Crystal & Space group & Functional & Result \\
\hline
BaMg2Ga & Cmcm & r2SCAN & average Ba Bader charge 1.08 e; average Mg Bader charge 0.90 e; average Ga Bader charge -2.89 e \\
YRh5Sn2 & Immm, No. 71 & r2SCAN & spin contribution to the total magnetic moment with SOC 0.83 μB per formula unit \\
Sr3RhCu & P21/m, No. 11 & r2SCAN & nearest-neighbour Rh–Cu distance 2.47 angstrom; nearest-neighbour Sr–Rh distance 3.02 angstrom \\
VPdAu & I4mm, No. 107 & r2SCAN & average volume per atom 15.6 Å³/atom \\